DFT results

Within r2SCAN+SOC, a substitutional arsenic impurity at the copper site in hexagonal Cu₃Sn in No. 194 (on 1 of 18 sublattice sites) is found to have a density of electronic states g(E) within roughly 0.4 eV on either side of the Fermi level of 0.268 states/eV per atom. Within hybrid DFT (HSE06), a neutral Ag vacancy in La2ScAg in P4mm (32-atom cell) is found to have a density of electronic states g(E) within roughly 0.4 eV on either side of the Fermi level of 1.151 states/eV per atom. Within WC, the neutral lanthanum vacancy in tetragonal La₂Cu₃MnGe₄ in No. 115 (30-atom simulation cell) is found to have a density of electronic states g(E) within roughly 0.4 eV on either side of the Fermi level of 0.433 states/eV per atom, an electron spin polarization in an energy window around E_F of 8.37 %, a total spin magnetic moment of the cell of 10.57 μ_B and a highest spin magnetic moment among all atomic sites of 3.709 μ_B. Within r2SCAN+SOC, neutral tellurium on the phosphorus site in monoclinic La₄GePTe₂ in No. 10 (32-atom simulation cell) is found to have a density of electronic states g(E) within roughly 0.4 eV on either side of the Fermi level of 0.346 states/eV per atom.